DFT results

Compound  Space group  System  Functional  Result
Sc5YN6  P2/m  -  PET-MAD-S 1.6 (machine-learned potential)  formation energy -2.15 eV per atom
In3GaTe2Se2  F222  +1% uniaxial strain along [001]  r²SCAN  longest distance from In to its first shell of neighbours 3.563 Å; mean transverse strain -0.195 %